Computed values

When Sn3AuNi2Pd6 in C2/m is calculated with MACE-MPA-0 (machine-learned potential), the heat of formation is -0.35 eV atom⁻¹. When TaK2Br6 in Fm-3m ((001) in-plane biaxial strain of +1.5%) is calculated with DFT-LDA, the density of states N(E) averaged over approximately EF ± 0.2 eV is 0.941 states/eV per atom. We ran DFT (PBEsol) on CoPd5 in R32 (at 12 GPa) and found that its volume change is -5.014 %. When WCrZr10 in P-1 ((001) in-plane biaxial strain of -1.6%) is calculated with DFT (PBEsol), the computed energy band gap is 0.00 eV. We ran r2SCAN meta-GGA on In4Sc2Ca in I4/mmm and found that its bulk modulus B0 is 59 GPa. We ran OFR2 on TcPb2O4 in I4/mmm (remark: doubtful: it includes the strain energy of another functional's geometry) and found that its heat of formation is -1.27 eV atom⁻¹. We ran OFR2 on Ni2Cu4SiGeO10 in Cm (uniaxially strained by +2.25% along [001]) and found that its computed energy band gap is 0.00 eV. We ran LDA (VWN) on SnBiSe3 in R-3 (+1.6% biaxial strain in the (0001) plane) and found that its computed energy band gap is 0.00 eV. When CaCo2O3 in Cmmm is calculated with PBEsol+DMFT, the maximum long-time d-shell magnetic moment in the paramagnetic phase is 2.828 μB and the maximum short-time (τ = 0) d-shell moment is 2.872 μB. We ran DFT-LDA on InGa7Te3Se5 in P3m1 (remark: doubtful: it includes the strain energy of another functional's geometry) and found that its heat of formation is -0.41 eV atom⁻¹. When CdNiPt4 in P4/mmm is calculated with DFT (PBEsol), the density of states N(E) averaged over approximately EF ± 0.2 eV is 0.925 states/eV per atom and the highest spin magnetic moment among all atomic sites is 0.766 μB. When Rh2Co in C2/m (+0.75% uniaxial strain along [010]) is calculated with DFT (PBEsol), the density of states N(E) averaged over approximately EF ± 0.2 eV is 1.408 states/eV per atom, the electron spin polarization in an energy window around EF is 11.67 %, the highest spin magnetic moment among all atomic sites is 1.856 μB, the energy difference ΔE with respect to the unstrained lattice is 0.745 meV/atom and the uniaxial stress (+ tensile, − compressive) is 2.592 GPa.